Simulation summary

formula  symmetry  case  method  remark  result  experiment
Cd3S2Se4Zn3  P3m1  -  M11  -  computed energy gap 6.41 eV  -
In2O3  C2/m  at 4 GPa  r2SCAN meta-GGA  -  lattice constant a 13.57 Å; lattice parameter b 3.288 Å; cell length c 8.261 Å; theoretical density 7.649 g/cc; average nearest-neighbor distance 2.127 Å; shortest In nearest-neighbour distance 2.069 Å  In2O3 (D5_3, Ia-3) at ambient pressure: density = 7.179 g/cm³
F4Gd3S2  I4/mmm  -  PBEsol+SOC  -  magnetization M 2.24 Bohr magnetons per atom  -
CoGe2Mn3V2  R3m  -  HSE06 hybrid DFT  doubtful  computed energy gap 0.71 eV  -
NiRuW2  P4/mmm  -  DFT-LDA  -  volume per atom 13.5 Å3/atom  -
LaMnO6Sb  P312  -  GGA-PBEsol  without LO-TO splitting  highest phonon wavenumber at q = 0 (without LO–TO splitting) 673 1/cm  -
Au3Ba8Cu3Zn2  Fmm2  Fmm2 ordering, 100% unlike pairs  GGA-PBEsol  -  ΔHf -0.29 eV/atom  -
Cd2GeN4Si  I-42m  (001) plane strained biaxially by +3%, remaining dimensions unchanged  GGA-PBEsol  -  computed Eg (direct) 0.353 eV  -